Hf$_3$C$_2$O (space group P$\bar{3}$m1), spin-orbit: if heavy by the Boltzmann equation for a metal (r2SCAN, scaled by Ziman's formula, with PBEsol's spin-orbit correction) -> Ziman resistivity ρ$_e$-ph at T = 77 K (r²SCAN plus SOC correction, if any) 2.27 μΩ-cm